MACE-MPA-0 (machine-learned potential) predicts that intermetallic TiNi5Al4 [P4/mmm] has a Voigt–Reuss–Hill shear modulus of 56.84 GPa, a Young's modulus (Voigt–Reuss–Hill average) of 152.8 GPa, a C11 of 202.7 GPa, a C12 of 138.4 GPa, a C13 of 150.8 GPa and a C33 of 181.9 GPa.
MACE-MPA-0 (machine-learned potential) predicts that the tin germanide SnGe9 [Cm] has a Voigt–Reuss–Hill shear modulus of 34.94 GPa, a Young's modulus (Voigt–Reuss–Hill average) of 89.35 GPa, a polycrystalline Poisson's ratio ν (Hill average) of 0.279, a calculated Vickers hardness (empirical relation) of 5.276 GPa, a longitudinal wave velocity of the polycrystalline aggregate of 4.656 km s⁻¹ and a polycrystalline transverse sound velocity of 2.579 km s⁻¹.
SevenNet-0 (machine-learned potential) predicts that the lead silicide Pb3Si5 [I-42m] has a Voigt–Reuss–Hill shear modulus of 7.64 GPa, a Young's modulus (Voigt–Reuss–Hill average) of 21.68 GPa, a C11 of 54.53 GPa, a C12 of 38.60 GPa, a C13 of 39.92 GPa and a C33 of 54.59 GPa.
HSE gives CGeSi4 [P3m1] a Voigt–Reuss–Hill shear modulus of 73.08 GPa, a Young's modulus (Voigt–Reuss–Hill average) of 178.8 GPa, a C11 of 194.0 GPa, a C12 of 57.00 GPa, a C13 of 51.24 GPa and a C33 of 271.1 GPa.
GAM predicts that the magnesium mercury telluride MgHg2Te3 [P3m1] has a Voigt–Reuss–Hill shear modulus of 11.79 GPa, a Young's modulus (Voigt–Reuss–Hill average) of 30.95 GPa, a C11 of 46.89 GPa, a C12 of 20.05 GPa, a C13 of 16.15 GPa and a C33 of 48.85 GPa.
PET-MAD-S 1.6 (machine-learned potential) gives HfAsP [P4/nmm] a Voigt–Reuss–Hill shear modulus of 69.49 GPa, a Young's modulus (Voigt–Reuss–Hill average) of 171.6 GPa, a C11 of 183.4 GPa, a C12 of 72.93 GPa, a C13 of 54.78 GPa and a C33 of 241.0 GPa.
PET-MAD-S 1.6 (machine-learned potential) predicts that Ga3PAsSb [P3m1] has a Voigt–Reuss–Hill shear modulus of 38.43 GPa, a Young's modulus (Voigt–Reuss–Hill average) of 95.50 GPa, a C11 of 116.1 GPa, a C12 of 35.68 GPa, a C13 of 29.90 GPa and a C33 of 133.9 GPa.
MACE-MPA-0 (machine-learned potential) gives Mg3GeO [Imma] (remark: doubtful) a Voigt–Reuss–Hill shear modulus of 46.52 GPa, a Young's modulus (Voigt–Reuss–Hill average) of 116.8 GPa, a max. Γ phonon freq. (computed cell) of 403.5 cm⁻¹, a polycrystalline Poisson's ratio ν (Hill average) of 0.255, a longitudinal wave velocity of the polycrystalline aggregate of 6.408 km s⁻¹ and a polycrystalline transverse sound velocity of 3.674 km s⁻¹.
MACE-MPA-0 (machine-learned potential) predicts that the scandium silver silicide ScAgSi [P-6m2] has a Voigt–Reuss–Hill shear modulus of 45.86 GPa, a Young's modulus (Voigt–Reuss–Hill average) of 117.5 GPa, a C11 of 194.1 GPa, a C12 of 90.45 GPa, a C13 of 52.24 GPa and a C33 of 95.94 GPa.
PET-OMat-S (machine-learned potential) predicts that Sr2Ru4GaGeAs2 [Amm2] has a Voigt–Reuss–Hill shear modulus of 51.07 GPa, a Young's modulus (Voigt–Reuss–Hill average) of 124.1 GPa, a max. Γ phonon freq. (computed cell) of 271.1 cm⁻¹, a mixing enthalpy with respect to I4mm SrRu2GeAs and I4mm SrRu2GaAs of -6.110 meV/atom, a polycrystalline Poisson's ratio ν (Hill average) of 0.215 and a longitudinal wave velocity of the polycrystalline aggregate of 4.386 km s⁻¹.
PET-OMAD-S (machine-learned potential) gives the tantalum selenide TaSe4 [P4/mcc] a Voigt–Reuss–Hill shear modulus of 33.41 GPa, a Young's modulus (Voigt–Reuss–Hill average) of 79.73 GPa, a C11 of 109.4 GPa, a C12 of 14.28 GPa, a C13 of 7.81 GPa and a C33 of 111.5 GPa.
GGA-PBEsol predicts that La3O4At [P4/mmm] has a Voigt–Reuss–Hill shear modulus of 30.80 GPa, a Young's modulus (Voigt–Reuss–Hill average) of 78.46 GPa, a C11 of 148.6 GPa, a C12 of 52.64 GPa and a C13 of 26.87 GPa.
SevenNet-l3i5 (machine-learned potential) gives Cu2FeSiS4 [I-42m] (remark: not the ground state) a Voigt–Reuss–Hill shear modulus of 27.15 GPa, a Young's modulus (Voigt–Reuss–Hill average) of 73.21 GPa, a C11 of 100.7 GPa, a C12 of 68.66 GPa, a C13 of 69.52 GPa and a C33 of 106.7 GPa.
PET-MAD-S 1.6 (machine-learned potential) gives Ca4ZnIn [P4/mmm] a Voigt–Reuss–Hill shear modulus of 17.20 GPa, a Young's modulus (Voigt–Reuss–Hill average) of 41.97 GPa, a C11 of 46.60 GPa, a C12 of 8.27 GPa, a C13 of 19.51 GPa and a C33 of 36.85 GPa.
PET-MAD-S 1.6+D3(BJ) (machine-learned potential) gives the indium aluminum sulfide InAl3S4 [P63mc] a Voigt–Reuss–Hill shear modulus of 20.30 GPa, a Young's modulus (Voigt–Reuss–Hill average) of 51.39 GPa, a C11 of 111.3 GPa, a C12 of 36.91 GPa, a C13 of 11.98 GPa and a C33 of 38.36 GPa.
PET-OMAD-S (machine-learned potential) gives the yttrium rhodium telluride YRhTe [F-43m] a Voigt–Reuss–Hill shear modulus of 46.28 GPa, a Young's modulus (Voigt–Reuss–Hill average) of 121.5 GPa, a C11 of 169.9 GPa, a C12 of 76.59 GPa, a C44 of 46.05 GPa and a polycrystalline Poisson's ratio ν (Hill average) of 0.312.
PET-OMat-S (machine-learned potential) gives LaAg5 [P6/mmm] a Voigt–Reuss–Hill shear modulus of 20.60 GPa, a Young's modulus (Voigt–Reuss–Hill average) of 56.14 GPa, a C11 of 96.48 GPa, a C12 of 51.34 GPa, a C13 of 54.05 GPa and a C33 of 103.0 GPa.
PET-OMAD-S (machine-learned potential) predicts that hexagonal Na3Sb has a Voigt–Reuss–Hill shear modulus of 12.78 GPa, a Young's modulus (Voigt–Reuss–Hill average) of 31.46 GPa, a C11 of 41.84 GPa, a C12 of 13.82 GPa, a C13 of 4.66 GPa and a C33 of 45.71 GPa.
PET-OMat-S (machine-learned potential) predicts that the barium magnesium sulfide Ba2MgS3 [P-3m1] has a Voigt–Reuss–Hill shear modulus of 19.40 GPa, a Young's modulus (Voigt–Reuss–Hill average) of 51.28 GPa, a C11 of 65.05 GPa, a C12 of 42.76 GPa, a C13 of 32.49 GPa and a C33 of 87.27 GPa.
MACE-MPA-0 (machine-learned potential) gives BaOsAsO6 [P312] (remark: not the ground state) a Voigt–Reuss–Hill shear modulus of 37.01 GPa, a Young's modulus (Voigt–Reuss–Hill average) of 97.04 GPa, a C11 of 176.0 GPa, a C12 of 77.97 GPa, a C13 of 44.73 GPa and a C33 of 113.6 GPa.
MACE-MPA-0 (machine-learned potential) gives the cadmium mercury zinc telluride Cd4HgZnTe6 [P3m1] a Voigt–Reuss–Hill shear modulus of 12.68 GPa, a Young's modulus (Voigt–Reuss–Hill average) of 33.91 GPa, a C11 of 52.87 GPa, a C12 of 29.83 GPa, a C13 of 20.85 GPa and a C33 of 64.18 GPa.
SevenNet-l3i5 (machine-learned potential) gives La3YO [Pm-3m] a Voigt–Reuss–Hill shear modulus of 15.41 GPa, a Young's modulus (Voigt–Reuss–Hill average) of 42.20 GPa, a C11 of 80.28 GPa, a C12 of 40.46 GPa, a C44 of 12.97 GPa and a polycrystalline Poisson's ratio ν (Hill average) of 0.369.
PET-OMat-S (machine-learned potential) gives the magnesium tantalum niobium nitride Mg3Ta2NbN6 [C2/m] a Voigt–Reuss–Hill shear modulus of 131.3 GPa, a Young's modulus (Voigt–Reuss–Hill average) of 324.9 GPa, a max. Γ phonon freq. (computed cell) of 647.3 cm⁻¹, a mixing enthalpy with respect to R-3m MgTaN2 and R-3m MgNbN2 of -6.343 meV/atom, a polycrystalline Poisson's ratio ν (Hill average) of 0.237 and a longitudinal wave velocity of the polycrystalline aggregate of 6.913 km s⁻¹.
MACE-MPA-0 (machine-learned potential) predicts that AgCd2GaS4 [I-42m] has a Voigt–Reuss–Hill shear modulus of 16.68 GPa, a Young's modulus (Voigt–Reuss–Hill average) of 45.23 GPa, a C11 of 64.39 GPa, a C12 of 46.95 GPa, a C13 of 45.67 GPa and a C33 of 63.95 GPa.
PET-MAD-S 1.6 (machine-learned potential) gives Hf2CAs [R3m] a Voigt–Reuss–Hill shear modulus of 115.7 GPa, a Young's modulus (Voigt–Reuss–Hill average) of 278.9 GPa, a C11 of 281.8 GPa, a C12 of 66.81 GPa, a C13 of 101.2 GPa and a C33 of 326.9 GPa.
PET-MAD-S 1.6 (machine-learned potential) predicts that Ca3Ag2Ga [Cmmm] has a Voigt–Reuss–Hill shear modulus of 22.53 GPa, a Young's modulus (Voigt–Reuss–Hill average) of 57.57 GPa, a polycrystalline Poisson's ratio ν (Hill average) of 0.278, a longitudinal wave velocity of the polycrystalline aggregate of 4.008 km s⁻¹, a polycrystalline transverse sound velocity of 2.224 km s⁻¹ and a θD from the mean sound velocity of 253.4 K.
PET-MAD-S 1.6 (machine-learned potential) predicts that Au6Zn2Cu [P-1] (remark: doubtful) has a Voigt–Reuss–Hill shear modulus of 20.04 GPa, a Young's modulus (Voigt–Reuss–Hill average) of 56.83 GPa, a max. Γ phonon freq. (computed cell) of 171.2 cm⁻¹, a polycrystalline Poisson's ratio ν (Hill average) of 0.418, a longitudinal wave velocity of the polycrystalline aggregate of 3.009 km s⁻¹ and a polycrystalline transverse sound velocity of 1.131 km s⁻¹.
PET-MAD-S 1.6 (machine-learned potential) gives intermetallic Ba2Cd2In [Immm] a Voigt–Reuss–Hill shear modulus of 13.41 GPa, a Young's modulus (Voigt–Reuss–Hill average) of 34.45 GPa, a polycrystalline Poisson's ratio ν (Hill average) of 0.285, a longitudinal wave velocity of the polycrystalline aggregate of 2.760 km s⁻¹, a polycrystalline transverse sound velocity of 1.514 km s⁻¹ and a θD from the mean sound velocity of 153.8 K.
PET-OMAD-S (machine-learned potential) predicts that Cd3HgS2Te2 [R3m] has a Voigt–Reuss–Hill shear modulus of 15.00 GPa, a Young's modulus (Voigt–Reuss–Hill average) of 40.76 GPa, a C11 of 71.53 GPa, a C12 of 36.84 GPa, a C13 of 33.82 GPa and a C33 of 81.14 GPa.
PET-OMAD-S (machine-learned potential) gives intermetallic BaSr2Ga3 [P-1] a Voigt–Reuss–Hill shear modulus of 24.56 GPa, a Young's modulus (Voigt–Reuss–Hill average) of 56.27 GPa, a max. Γ phonon freq. (computed cell) of 227.4 cm⁻¹, a mixing enthalpy with respect to R-3m BaGa and R-3m SrGa of -0.662 meV/atom, a polycrystalline Poisson's ratio ν (Hill average) of 0.146 and a longitudinal wave velocity of the polycrystalline aggregate of 3.784 km s⁻¹.
PET-OMat-S (machine-learned potential) predicts that Ni2CuSn [I-4m2] has a Voigt–Reuss–Hill shear modulus of 39.15 GPa, a Young's modulus (Voigt–Reuss–Hill average) of 107.8 GPa, a C11 of 178.2 GPa, a C12 of 135.2 GPa, a C13 of 129.2 GPa and a C33 of 166.1 GPa.
GGA-PBEsol gives the scandium indium aluminum nitride ScIn2AlN4 [Cmmm] a Voigt–Reuss–Hill shear modulus of 116.9 GPa, a Young's modulus (Voigt–Reuss–Hill average) of 294.1 GPa, a polycrystalline Poisson's ratio ν (Hill average) of 0.258, a longitudinal wave velocity of the polycrystalline aggregate of 7.360 km s⁻¹ and a polycrystalline transverse sound velocity of 4.203 km s⁻¹.